First-principles data

At the r2SCAN50 level, RbCdP (space group P63/mmc) shows a calculated E_gap of 3.1 eV.
According to PBEsol, tetragonal Ga4NAs2Sb (space group I-42m) (external pressure of 0.5 GPa) has a volume of 20 Å³ per atom.